Calculated properties

HISS predicts that Cs2OsO2Cl4(100) (No. 139) (slab thickness = 7.2 Å) has a valence band maximum below the vacuum level of 7.71 eV.
DFT-LDA predicts that CdSbO3 (No. 146) has a calculated band gap of 1.25 eV.
GGA-PBEsol gives TiVAl2(110) (No. 123) (slab thickness = 5.8 Å) a vacuum work function of 4.25 eV.
PET-OMAD-S+D3(BJ) (machine-learned potential) gives Rb2TeBr4I2 (No. 12) an atomic volume of 34.2 A^3/atom.
HSE gives NbRh3(311) (No. 221) (slab thickness = 7.0 Å) a density of states within about 0.2 eV of the Fermi energy of 0.565 states/eV per atom.
r²SCAN+D4 predicts that a Se dopant on a P site (SeP) (site 1 of 4) in Ga5AlP6 (No. 25) (1 in every 12 substituted) has a calculated largest Eg near the Fermi energy of 1.516 eV and a calculated energy gap between occupied and unoccupied states of 0.000 eV.
r²SCAN+SOC predicts that Ba2Ag(10-10) (No. 164) (slab thickness = 4.1 Å) has a vacuum work function of 2.33 eV.
GGA-PBEsol gives CaAg2Se2 (No. 164) a reciprocal of the direction-averaged inverse hole effective mass of 0.196 m0, a shear modulus (VRH average) of 24.09 GPa, an isotropic Young's modulus in the Voigt–Reuss–Hill (VRH) scheme of 63.90 GPa, a second-order elastic constant C11 of 96.55 GPa and a second-order elastic constant C12 of 48.69 GPa.